{"compound": "Ag", "space_group": "Fm-3m", "system": "Re on Ag's site", "method": "r²SCAN", "local magnetic moment on the solute atom [Bohr magnetons]": 2.2, "change in total magnetic moment due to the defect [Bohr magnetons]": 2.5}
{"compound": "bare NiSi(010), in the setting Pnma, whose b is the shortest axis", "system": "C atom (in C2H5Zn; bonded to 3 H and C) of reacted ZnEt2 (split into C2H5Zn (on Ni and Si) and C2H5 (on Si)), coverage 0.44 per nm²", "method": "PBEsol ΔSCF on r²SCAN+rVV10 geometries", "remark": "not checked against measurements; the thin slab distorts; the surface is metastable, as it has a lower form; other products may be lower", "ΔEB(C 1s) relative to C bonded to 3 H and C in ZnEt2(g), after adding the adsorbate-free surface's work function Φ [eV]": -1.46}
{"compound": "amorphous HfO2 on amorphous In2O3", "system": "added N atom (bonded to 1 H at 1.02 Å, 1 O at 1.40 Å and 2 In at 2.13 to 2.16 Å; 1.1 Å into the amorphous In2O3 from the interface) at an O vacancy with added NH (charge +2; 1.3 Å into the amorphous In2O3 from the interface) in a stack", "method": "PBEsol ΔSCF on HSE06 geometries", "remark": "atoms' shifts narrowly missed their lab check; one small model of the interface; includes a wider rearrangement of the stack", "N 1s core level to amorphous In2O3 VBM energy separation (calibrated to one measured peak) [eV]": 398.19}
{"compound": "amorphous In-Ga-Zn-O (In:Ga:Zn = 3:2:1)", "system": "In atom (bonded to 6 O at 2.12 to 2.37 Å), defect-free, quenched sample 1", "method": "r²SCAN", "remark": "such values missed their lab check, which had only other elements; a learned potential made the glass", "¹¹⁵In NQCC (C_Q) [MHz]": 286, "asymmetry ηQ of the quadrupole coupling tensor": 0.45}
{"compound": "bare TiN(100)", "system": "reaction [C2H3O2]* + Mo(cht)(CO)3 → [C2H3O2]Mo(cht)(CO)2* + CO (Mo(cht)(CO)3 = tricarbonyl(cycloheptatriene)molybdenum) at a full inhibitor layer of acetic acid (bound by AcOH → C2H3O2* + ½ H2; 5.6 per nm²), less one molecule per cell,, 1.78 nm² cell", "method": "r²SCAN+rVV10", "remark": "not checked against measurements", "reaction energy from the separated reactants to the adsorbed products [eV]": 1.11, "overall reaction energy, separated reactants to separated products [eV]": 1.21}
{"compound": "antipolar orthorhombic (Pbca) ZrO2 with Al on 3.12% of the cation sites, Ga on 3.12% of the cation sites and compensating vacancies on 1.56% of the O sites", "system": "stress-free, one quasi-random Zr30AlGaO63 cell", "method": "r²SCAN+rVV10", "effective coordination number of O": 3.3, "average length of bonds to O [angstrom]": 2.128}
{"compound": "H2O on OH/H-terminated Si(100)-(2×1), one of each per dimer, with the OH groups all on one side of the dimer row", "system": "coverage 0.85 per nm², intact", "method": "RPBE-D3//r²SCAN+rVV10", "remark": "not checked against measurements", "adsorption energy, negative when adsorption is favourable [eV]": -0.58}
{"compound": "amorphous InGaZnO4", "system": "reaction Ga-O + HF → Ga-F + H-O of one molecule with one Ga-O bond, at one 1.89 Å bond picked for a low product, with the attacked Ga bonded to 5 O, and the leaving O to 2 Ga and 1 Zn at angles of 96° and 149° to the bond", "method": "r²SCAN+rVV10", "remark": "this method missed its lab check on reaction energies; a learned potential made the glass; other bonds change too; the search is unsure in glasses with a metal; the molecule falls apart with no barrier; the attacked bond doesn't fully break", "ΔE_rxn (vs. free molecule + empty glass, negative = favourable) [eV]": -1.50}